Simulation summary

With r²SCAN+rVV10, we obtain for ordered CuGaTe$_{1.5}$Se$_{0.5}$ (C2) a shear modulus μ of 29.1 GPa, a Young's modulus E of 75.2 GPa, a Poisson ratio of 0.29, a mass per unit volume of 5.93 g cm⁻³, a bulk modulus of 61.0 GPa and a universal anisotropy index A^U of 0.73.
With r²SCAN, we obtain for CaCoRhSi2 (I-4m2) a shear modulus μ of 85.0 GPa, a Young's modulus E of 208 GPa, a Poisson ratio of 0.22, a mass per unit volume of 5.45 g cm⁻³, a bulk modulus of 124 GPa and a universal anisotropy index A^U of 0.20.
With r²SCAN, we obtain for Cu$_{2}$LiP$_{2}$ (I4/mmm) a shear modulus μ of 40.8 GPa, a Young's modulus E of 108 GPa, a Poisson ratio of 0.32, a mass per unit volume of 4.61 g cm⁻³, a bulk modulus of 97.6 GPa and a universal anisotropy index A^U of 1.9.
With r²SCAN+U, we obtain for Sr$_{6}$InCrB$_{6}$O$_{18}$ (R$\bar{3}$) a shear modulus μ of 51.6 GPa, a Young's modulus E of 132 GPa, a Poisson ratio of 0.27, a mass per unit volume of 4.52 g cm⁻³, a bulk modulus of 94.9 GPa and a universal anisotropy index A^U of 0.29.
Calculations on Cs$_{2}$SnN$_{6}$H$_{12}$ (P$\bar{3}$) with r²SCAN+rVV10 yield a shear modulus μ of 10.5 GPa, a Young's modulus E of 26.3 GPa, a Poisson ratio of 0.25, a mass per unit volume of 3.52 g cm⁻³, a bulk modulus of 17.8 GPa and a universal anisotropy index A^U of 0.13.
With r²SCAN, we obtain for PdZrHf (P4/nmm) a shear modulus μ of 53.8 GPa, a Young's modulus E of 143 GPa, a Poisson ratio of 0.33, a mass per unit volume of 10.6 g cm⁻³, a bulk modulus of 136 GPa and a universal anisotropy index A^U of 0.66.
With r²SCAN, we obtain for Ni4Zn5Ga (C2/m) a shear modulus μ of 49.8 GPa, a Young's modulus E of 132 GPa, a Poisson ratio of 0.33, a mass per unit volume of 8.05 g cm⁻³, a bulk modulus of 128 GPa and a universal anisotropy index A^U of 0.61.
Calculations on yttrium(III) sulfate (C2/c) with r²SCAN yield a shear modulus μ of 35.4 GPa, a Young's modulus E of 90.8 GPa, a Poisson ratio of 0.28, a mass per unit volume of 3.44 g cm⁻³, a bulk modulus of 66.2 GPa and a universal anisotropy index A^U of 0.74. As measured, Y2(SO4)3 (phase not stated) has a density of 2.61 g/cm³.
With r²SCAN, we obtain for Y5Co (C2/m) a shear modulus μ of 27.8 GPa, a Young's modulus E of 68.6 GPa, a Poisson ratio of 0.24, a mass per unit volume of 4.83 g cm⁻³, a bulk modulus of 42.5 GPa and a universal anisotropy index A^U of 0.46.
Calculations on WNa$_{3}$N$_{3}$ (Cc) with r²SCAN yield a shear modulus μ of 30.9 GPa, a Young's modulus E of 78.7 GPa, a Poisson ratio of 0.27, a mass per unit volume of 4.60 g cm⁻³, a bulk modulus of 57.6 GPa and a universal anisotropy index A^U of 0.54.
With r²SCAN, we obtain for Au2Ga2Se3S (C2) a shear modulus μ of 15.8 GPa, a Young's modulus E of 40.6 GPa, a Poisson ratio of 0.29, a mass per unit volume of 6.94 g cm⁻³, a bulk modulus of 31.1 GPa and a universal anisotropy index A^U of 2.1.
With r²SCAN, we obtain for InAg$_{2}$Ba (P6$_{3}$/mmc) a shear modulus μ of 17.9 GPa, a Young's modulus E of 46.7 GPa, a Poisson ratio of 0.30, a mass per unit volume of 6.72 g cm⁻³, a bulk modulus of 37.8 GPa and a universal anisotropy index A^U of 0.84.
Calculations on Co$_{2}$CaP$_{2}$ (I4/mmm) with r²SCAN yield a shear modulus μ of 87.1 GPa, a Young's modulus E of 202 GPa, a Poisson ratio of 0.16, a mass per unit volume of 5.20 g cm⁻³, a bulk modulus of 93.3 GPa and a universal anisotropy index A^U of 0.72.
Calculations on AlZr$_{8}$ (I4/mmm) with r²SCAN yield a shear modulus μ of 39.6 GPa, a Young's modulus E of 104 GPa, a Poisson ratio of 0.32, a mass per unit volume of 6.25 g cm⁻³, a bulk modulus of 94.2 GPa and a universal anisotropy index A^U of 0.55.
Calculations on InPdLu (P$\bar{6}$2m) with r²SCAN yield a shear modulus μ of 35.8 GPa, a Young's modulus E of 96.1 GPa, a Poisson ratio of 0.34, a mass per unit volume of 10.6 g cm⁻³, a bulk modulus of 101 GPa and a universal anisotropy index A^U of 0.73.
Calculations on InZn$_{3}$Zr$_{4}$ (P4/mmm) with r²SCAN yield a shear modulus μ of 37.6 GPa, a Young's modulus E of 101 GPa, a Poisson ratio of 0.35, a mass per unit volume of 7.28 g cm⁻³, a bulk modulus of 109 GPa and a universal anisotropy index A^U of 4.3.
Calculations on Ir$_{3}$HfMg$_{2}$ (Cmmm) with r²SCAN yield a shear modulus μ of 94.9 GPa, a Young's modulus E of 242 GPa, a Poisson ratio of 0.28, a mass per unit volume of 14.3 g cm⁻³, a bulk modulus of 181 GPa and a universal anisotropy index A^U of 0.13.
Calculations on Pd$_{3}$Ca$_{2}$Ge (R$\bar{3}$m) with r²SCAN yield a shear modulus μ of 35.8 GPa, a Young's modulus E of 96.0 GPa, a Poisson ratio of 0.34, a mass per unit volume of 6.99 g cm⁻³, a bulk modulus of 99.2 GPa and a universal anisotropy index A^U of 1.0.
With r²SCAN+rVV10, we obtain for SmNaSe$_{2}$ (R$\bar{3}$m) a shear modulus μ of 28.0 GPa, a Young's modulus E of 68.9 GPa, a Poisson ratio of 0.23, a mass per unit volume of 5.26 g cm⁻³, a bulk modulus of 41.4 GPa and a universal anisotropy index A^U of 0.42.
Calculations on AlAgPtPd (P4mm) with r²SCAN yield a shear modulus μ of 59.0 GPa, a Young's modulus E of 158 GPa, a Poisson ratio of 0.34, a mass per unit volume of 12 g cm⁻³, a bulk modulus of 161 GPa and a universal anisotropy index A^U of 0.31.
With r²SCAN, we obtain for Ga$_{2}$AuAgO$_{4}$ (P$\bar{6}$m2) a shear modulus μ of 52.6 GPa, a Young's modulus E of 143 GPa, a Poisson ratio of 0.36, a mass per unit volume of 8.79 g cm⁻³, a bulk modulus of 165 GPa and a universal anisotropy index A^U of 4.9.
Calculations on hexagonal SmMn₆Ge₆ (P6/mmm) with r²SCAN yield a shear modulus μ of 92.0 GPa, a Young's modulus E of 223 GPa, a Poisson ratio of 0.21, a mass per unit volume of 7.92 g cm⁻³, a bulk modulus of 128 GPa and a universal anisotropy index A^U of 0.13.
Calculations on Rh$_{5}$ZrP (P4/mmm) with r²SCAN yield a shear modulus μ of 106 GPa, a Young's modulus E of 276 GPa, a Poisson ratio of 0.30, a mass per unit volume of 10.3 g cm⁻³, a bulk modulus of 234 GPa and a universal anisotropy index A^U of 0.33.
With r²SCAN, we obtain for TaKSiS$_{5}$ (P$\bar{1}$) a shear modulus μ of 12.7 GPa, a Young's modulus E of 31.8 GPa, a Poisson ratio of 0.25, a mass per unit volume of 3.46 g cm⁻³, a bulk modulus of 17.1 GPa and a universal anisotropy index A^U of 3.8.